Simulation summary

At the r²SCAN level, tetragonal IrO2 (space group P42/mnm) shows a density of states within about 0.2 eV of the Fermi level of 0.497 states/eV per atom.

At the PBE level, monoclinic ordered Ta1.5Nb0.5O5 (space group Pm) (+1% [010] uniaxial strain, lateral dimensions fixed) shows an energy relative to the unstrained cell of 2.612 meV/atom and a uniaxial stress, positive in tension of 6.294 GPa.

According to PET-OMat-S+D3(BJ) (machine-learned potential), Sn3S5Se (space group P3m1) has an elastic constant C44 of 7.58 GPa and a Poisson's ratio (Hill average) of 0.280.

According to TPSS, orthorhombic VTaO4 (space group Cmmm) (ferromagnetically ordered) has a density of states within about 0.4 eV of the Fermi level of 0.427 states/eV per atom, a spin polarisation near the Fermi level of 91.97 % and a largest spin moment on one atom of 1.748 μB.

At the PW91 level, L12 FePt3 (space group Pm-3m) (remark: not the ground state) shows a density of states within about 0.2 eV of the Fermi level of 1.004 states/eV per atom, a mean Fermi velocity of 3.193 10⁵ m/s, a spin polarisation near the Fermi level of -32.09 % and a largest spin moment on one atom of 3.361 μB. When it is measured, the ordered moment is 3.3 μB (Cu3Au type, for Fe, atomically ordered, neutron diffraction).

According to GLLB-SC, Ga2B3N3P2 (space group Cm) (at 5 GPa) has a theoretical smallest direct gap of 2.596 eV.

At the MACE-MPA-0 (machine-learned potential) level, tetragonal Ti3BaO6 (space group P4/mmm) (remark: without LO-TO splitting) shows a highest zone-center phonon frequency of 728 cm-1.

According to LDA, CoAgCu2 (space group C2/m) (+1% biaxial strain in the (001) plane) has a density of states within about 0.2 eV of the Fermi level of 1.000 states/eV per atom, a mean Fermi velocity of 2.693 10⁵ m/s, a spin polarisation near the Fermi level of -65.18 % and a largest spin moment on one atom of 1.527 μB.